- Ca2Pd2AgAu5 intermetallic [P4/mbm]: r2SCAN plasma energy 4.55 eV, v_F,rms 7.80 ×10⁵ m/s, electrical resistivity times electron MFP 20.0 ×10⁻¹⁶ Ω m², minimum plasma frequency 4.06 eV, Drude plasma energy (maximum over directions) 4.78 eV, ρ_0λ along the best axis 18.8 ×10⁻¹⁶ Ω m²
- O20 P6 V3 [C222_1]: r2SCAN+U electron density-of-states effective mass 14 m₀, electron effective density of states (Nc) at 300 K 1.4e+21 per cm³, energy separation to the next conduction band of the same spin 0.00 eV, absolute energy difference between the majority- and minority-spin conduction band edges 0.91 eV, hole effective mass 22 m₀, hole DOS mass m_dh 8.5 m₀